DFT results

Formula	Case	Theory	Remark	log10(net TOF / s⁻¹) at 150 °C, without competing reactions	log10(net TOF / s⁻¹) at 250 °C, without competing reactions	log10(net TOF / s⁻¹) at 350 °C, without competing reactions
a-HfO₂ slab with 6.7 surface OH per nm²	reaction O-H* + ZrCp(NMe2)3 → O-Zr(C5H5)(NMe2)2* + HNMe2 (ZrCp(NMe2)3 = (cyclopentadienyl)tris(dimethylamido)zirconium) at a full inhibitor layer of aniline (bound by aniline + OH* → C6H6N* + H2O; 4.2 per nm²), 1.19 nm² cell, gas at 10 Pa	transition-state theory on optB88-vdW//r2SCAN+rVV10	not checked against measurements; a surface atom is drawn up, over an unknown barrier; from a constrained structure, not a true saddle; one patch of a glass that a learned potential made; with estimated vibrations	-17.9	-15.5	-13.8